Simulation summary

Within a mean-field microkinetic model on RPBE//rev-vdW-DF2 (worse than guessing on published processes), the Co(Me-amd)2/Al(CH₃)₂Cl/H₂ thermal ALD sequence for CoAl on the Al/Co-terminated CoAl(110) surface (doses: 10 Pa for 2 s then 100 Pa for 10 s then 100 Pa for 10 s, with 5 s purges, Me-amd: N,N'-dimethylacetamidinate) (remark: this model missed its lab check; the model has no sink for the precursor's carbon, so any that stays limits growth; no growth of CoAl; that may be false, as this functional puts deposition too far uphill; not yet steady) is found to have a net Al growth per cycle (200 °C) of 0.0076 atoms/nm², a net Co growth per cycle (200 °C) of 0.0076 atoms/nm², a net Al growth per cycle (400 °C) of 0.023 atoms/nm² and a net Co growth per cycle (400 °C) of 0.00 atoms/nm².

thermal ALD of RhAl on Al/Rh-terminated RhAl(110) from Rh(acac)(CO)2, then AlI3, then H2 (doses: 10 Pa for 2 s then 100 Pa for 10 s then 100 Pa for 10 s, with 5 s purges, acac: acetylacetonate) was studied in a mean-field microkinetic model on optB88-vdW//rev-vdW-DF2 (worse than guessing on published processes) (remark: this model missed its lab check; the model has no sink for the precursor's carbon, so any that stays limits growth; saturation is unsure, as dense layers rebuild the surface; no growth of RhAl, with solid Al2O3 favoured; that may be false, as this functional puts deposition too far uphill), where its net Al growth per cycle (200 °C) equals 0.040 atoms/nm² and its net Rh growth per cycle (200 °C) equals 0.040 atoms/nm².

thermal ALD of CuAl2 on Al-terminated θ-CuAl2(001) from [CuCl]3, then AlH3(N(CH3)3) (doses: 10 Pa for 2 s then 100 Pa for 10 s, with 5 s purges) was studied in a mean-field microkinetic model on optB88-vdW//rev-vdW-DF2 (worse than guessing on published processes) (remark: this model missed its lab check; growth from the precursor alone may be false; some by-products' volatility is assumed; saturation is unsure, as dense layers rebuild the surface; unlimited, CVD-like growth from an endless supply of gas, off the film's composition; the amount may depend on the film's assumed reach; the co-reactant alone keeps depositing its own metal; the outcome rests on a by-product's vapour pressure, which is very unsure), where its net Al growth per cycle (100 °C) equals 1100 atoms/nm² and its net Cu growth per cycle (100 °C) equals 86 atoms/nm².